Simulation summary

N(O) (site 7 of 9) in lanthanum yttrium oxide (LaYO3) (P3m1) (doped with 3.7% nitrogen) was studied in DFT (PBEsol) (remark: doubtful), where its total spin magnetic moment of the cell equals 1 μB and its maximum local spin moment equals 0.499 μB.

Se(Cl) in a sheet of chromium(III) oxychloride (CrOCl) (doped with 25% selenium) was studied in r2SCAN meta-GGA, where its total spin magnetic moment of the cell equals 11 μB and its maximum local spin moment equals 2.863 μB.